First-principles data

Formula; Symmetry; System; Functional; Remark; Result; experimental value
V2F5; C2/c; -; r²SCAN; -; "density 3.76 g/cm³; energy above competing phases 42 meV/atom; cohesive energy 5.10 eV/atom"; -
La2ZnTiO6; P21/c; -; HSE; without LO-TO splitting; highest zone-center phonon frequency 712 cm-1; -
LaIrAs; I4_1md; -; r²SCAN; -; volume 22.2 Å³/atom; -
SbNOF6; P1; -; HSE; -; computed band gap 5.24 eV; -
Cs2LiTaO4; Cmc21; -; HSE; -; formation energy -2.37 eV/atom; -
monoclinic CuO; C2/c; -; Boltzmann equation in r2SCAN+U; without scattering by spins; "ratio of the best direction's lattice thermal conductivity to the worst's at 300 K by the Boltzmann equation in r2SCAN+U 2.17; lattice thermal conductivity in its worst direction at 300 K by the Boltzmann equation in r2SCAN+U 31.72 W/(m K); mean lattice thermal conductivity at 300 K by the Boltzmann equation in r2SCAN+U 48.42 W/(m K)"; thermal conductivity 17.7 W/(m K) (ceramic, 311 K, bulk density 6.76 g/cm3)
BeWO4; I-4; (123) face; r2SCAN+rVV10; -; surface energy 0.59 J/m2; -
WO3; P6; temperature: 300; r²SCAN; -; lattice thermal conductivity along c at 300 K by the Boltzmann equation in r2SCAN 7.44 W/(m K); -
Gd8W7Mo5O48; P1; -; r²SCAN; the magnetic order is undecided; "largest atomic moment 6.86 μB; magnetisation 0.00 T; lead of parallel spins over the best other order 0.0 meV per magnetic atom"; -
ZnAlBS4; I-4; -; r²SCAN; -; computed least direct gap 3.53 eV; -
Ta3W2B12; R-3m; -; r²SCAN; -; bulk modulus 298 GPa; -
Li3Ti4PdPt3In3Sn; Cm; -; r2SCAN+rVV10; -; bulk modulus 136 GPa; -
Rb3In10Sb7; Cc; -; r2SCAN+rVV10; -; volume 34.9 Å³/atom; -
Y5Ga2Pb13; Pmm2; -; r²SCAN; -; "density 9.73 g/cm³; energy above competing phases 66 meV/atom; cohesive energy 3.50 eV/atom; states at Fermi level 0.51 per eV per atom"; -
SrCaAuSb; P4/nmm; -; r2SCANh; -; formation energy -1.05 eV/atom; -
WTeSe; R3m; -; r2SCAN+rVV10; -; "density 9.34 g/cm³; cohesive energy 4.85 eV/atom"; -
(NF3)(CF4); R3m; -; r2SCAN+rVV10; -; formation energy -1.37 eV/atom; -
KBa3VSb4; P-43n; -; r²SCAN; -; computed band gap 0.78 eV; -
Sc2MoGeC; Cmcm; -; r²SCAN; -; formation energy -0.62 eV/atom; -
Ba6Pb10Zr5O16S10; I4/mmm; -; r²SCAN; -; bulk modulus 85 GPa; -
Ag2Cd2GaAsSe6; Cm; -; r²SCAN; -; formation energy -0.45 eV/atom; -
Pb2Rh2O7; Fd-3m; -; r²SCAN; -; formation energy -1.11 eV/atom; -
CsSc2TaO6; R-3; -; a fit to the RPA's screening (on r2SCAN's bands); -; inverse range of the screening 1.28 Å⁻¹; -
perovskite LaHfO2N; -; -; r²SCAN; -; formation energy -3.10 eV/atom; -
Na3CrF6; R-3; -; HSE; -; formation energy -3.01 eV/atom; -
Mg2BN2Br; P-6m2; -; HSE; -; computed band gap 4.01 eV; -
Ag2InAlTe4; I-4; -; r2SCAN+rVV10; -; net magnetic moment 0.00 μB/atom; -
ZnGa2SiSb4; I-42m; -; r2SCAN+rVV10; -; "shear modulus 35 GPa; Young's modulus 87 GPa"; -
CoZnInGa; P42nm; (100) surface, no spin; r²SCAN; -; work function 4.17 eV; -
Ag4S5; P3m1; nonmagnetic calculation; r2SCAN+rVV10; -; formation energy 0.25 eV/atom; -
RbBa3O2; P2_1/m; -; r²SCAN; -; bulk modulus 6 GPa; -
Mg3Cd3As4; Pa-3; temperature: 300; Boltzmann equation in PET-MAD, on a structure that the potential relaxed and DFT didn't; -; "share of the lattice thermal conductivity that is tunnelling between modes at 300 K by the Boltzmann equation in a learned potential 26.96 %; share of the heat-carrying phonons' scattering that is by four-phonon collisions at 300 K by the Boltzmann equation in a learned potential 10.5 %; free path beyond which half of the heat is carried at 300 K by the Boltzmann equation in a learned potential 53.4 nm; lattice thermal conductivity along a at 300 K by the Boltzmann equation in a learned potential 0.93 W/(m K); lattice thermal conductivity along b at 300 K by the Boltzmann equation in a learned potential 0.93 W/(m K); lattice thermal conductivity along c at 300 K by the Boltzmann equation in a learned potential 0.93 W/(m K)"; -